{"formula": "AlP", "case": "isolated sheet", "xc": "PBE+D3", "EA [eV]": 3.06}
{"formula": "BiIr2NbS8", "sg": "Pmn21", "case": "sheet, 1 layer", "xc": "r²SCAN+D3(BJ)-ATM", "remark": "doubtful", "EA [eV]": 5.67}
{"formula": "wurtzite GaP", "sg": "P63mc", "case": "(10-10) surface, 6.6 Å film", "experiment": "GaP (F-43m): electron affinity 4 eV (300 K)", "xc": "PBE0@PBE", "EA [eV]": 3.21}
{"formula": "BiSbSe₂Te", "case": "neutral missing Se atom (v_Se) (next to 2 Bi and 1 Sb) in a sheet, 20 atoms per supercell", "xc": "PBEsol", "EA [eV]": 4.68}